Crystal & Space group & System & Theory & Result \\
\hline
scandium gallium aluminum nitride (Sc$_2$GaAl$_3$N$_6$) & No. 156 & neutral vacant Sc site (Va$_\text{Sc}$) (site 1 of 2), 48-atom supercell & r²SCAN & average outward movement of the atoms coordinating the defect site 0.074 angstrom; maximum host-atom displacement 0.089 angstrom \\
Ag$_3$I$_2$ClBr$_6$ & No. 12 & - & r²SCAN & average volume per atom 30.7 A^3/atom \\
intermetallic Cu$_3$Sn & No. 194 & - & LDA & D(E) averaged from about 0.4 eV below to about 0.4 eV above E$_F$ 0.273 states/eV per atom \\
lithium nickel silicide (LiNi$_2$Si) & - & (110)-oriented film, thickness ≈ 10 Å & r²SCAN & D(E) averaged from about 0.2 eV below to about 0.2 eV above E$_F$ 0.531 states/eV per atom \\